Computed values

Within r²SCAN, Ti5NbAl6 [Immm] is found to have a lattice constant a of 3.972 Å, a lattice constant b of 8.165 Å and a lattice constant c of 11.94 Å.